crystal & space group & system & functional & DOS near E$_F$ (about ±0.2 eV) [states/eV per atom] & spin polarization P close to the Fermi level [%] & maximum atom-resolved spin moment [μ_B] \\
\hline
MnVN$_2$Br$_2$ & P$\bar{6}$m2 & (0001) biaxial strain, ε = +1.5% & DFT (LDA) & 0.498 & 17.61 & 4.134 \\